DFT results

compound	space group	theory	result
CsTh2Sb3	P-3m1	r2SCAN+rVV10	K_0 40 GPa
Sr2CuO3	Immm	r2SCAN+U	mass per unit volume 5.47 g/cm3; energy above the convex hull of competing phases -30 meV per atom